We ran r2SCAN on RbSc(SeO3)2 (P63mc) and found that its ordinary refractive index is 1.839 and its refractive index for light polarized along the c axis is 1.613.
When vanadium dioxyfluoride (Cc) is calculated with r2SCAN, the refractive index with the optical electric field at polar angle 54° from the z-axis and azimuthal angle 0° from the x-axis is 1.966, the refractive index for light polarized along the b axis is 2.125 and the refractive index with the optical electric field at polar angle 36° from the z-axis and azimuthal angle 180° from the x-axis is 2.500.